At the PBEsol on HSE06 geometries level, a pair made of an oxygen vacancy defect and an oxygen vacancy defect in wurtzite zinc oxide (charge +1, spin 1/2, about C1 symmetry, nucleus: Zn with 3 O at 1.95 to 1.97 Å, 5.58 Å from the atom with the most spin) (remark: this charge is never the stable one) shows an eQV_zz/h (⁶⁷Zn) of 24.1 MHz and a spin-up minus spin-down electron count in the atom's Voronoi cell of 0.033 electrons.